| Crystal | Space group | Method | Magnetic moment [μB per atom] |
|---|---|---|---|
| ZrVS₄ | P2/m, #10 | r2SCAN+D3(BJ) | 0.17 |